Simulation summary

nitrogen in place of oxygen plus added hydrogen close to where amorphous Al2O3 meets the (001) surface of bixbyite-phase In2O3, at a depth of 2.5 Å from interface 1 in bixbyite In2O3 / HISS (remark: one site in one model; shallow levels aren't counted; the passivant doesn't stay bonded at the defect; includes a wider rearrangement of the stack; a more oxidized form may be more stable; its depth differs with its charge) / stable charge with the Fermi level at the VBM of bixbyite In2O3 6 e